First-principles data

We ran SevenNet-0 (machine-learned potential) on Ge1 Nb2 Si1 Ta2 (space group #99) and found that its formation energy is -0.36 eV/atom.
When In2Ga5Sb7 (space group R3m) is calculated with PET-OMAD-S (machine-learned potential), the volume is 30.2 Å³/atom.
When B1 MgTe is calculated with GGA-PBEsol, the shear modulus (Hill average) is 33.16 GPa, the Young's modulus (Hill average) is 81.57 GPa, the elastic constant C11 is 100.2 GPa, the elastic constant C12 is 25.43 GPa, the elastic constant C44 is 30.59 GPa and the highest zone-centre vibration of the computed cell is 179.2 cm⁻¹.
When As1 Cu2 Ge1 Y1 (space group #107) is calculated with HSE, the volume is 17.2 Å³/atom.
We ran r²SCAN on CsMg2Cd2Bi3 intermetallic (space group #99) (remark: doubtful: the gap is so narrow that the bands may be inverted) and found that its mean electron effective mass is 0.17 m_e.
We ran GW (G₀W₀@HSE06) on Al2 As2 Ga1 P1 (space group #8) and found that its calculated smallest direct gap is 2.470 eV.
When Ge1 Si1 Ti2 Zr2 (space group #99) (+2% biaxial strain in the (001) plane) is calculated with HSE, the calculated band gap is 0.00 eV.
We ran DFT-LDA on the rubidium beryllium phosphide Rb4BeP2 (space group #166) and found that its formation energy is -0.38 eV/atom.